Computed values

1. V5S8 (C2/m), (11-1) surface, ending in S over S and V, from the bulk band edges: r²SCAN ionisation energy 5.56 eV
2. CdGaSbS (R3m), substitutional praseodymium impurity at the cadmium site (Pr<sub>Cd</sub>), growth conditions most conducive to defect formation: r²SCAN+rVV10 with HSE06 band edges formation energy E<sub>f</sub> of the defect with charge +1 for a Fermi level at the top of the valence band 1.19 eV, formation energy E<sub>f</sub> of the defect with charge 0 for a Fermi level at the top of the valence band 2.09 eV
3. GaMoO<sub>4</sub> (I4<sub>1</sub>md), (110) surface, terminated by 2 O, with GaMo beneath: r²SCAN+U mean surface energy γ 1.21 J/m^2, energy of filled surface states above the top of the valence band 1.00 eV, average isotropic surface stress (positive = tensile) 1.8 N/m
4. LiMg<sub>2</sub>Tl (Fm-3m), (111) surface, terminated by half a plane of Li, with Mg beneath: r²SCAN displacement of surface lithium atoms away from the middle of the slab -0.19 Å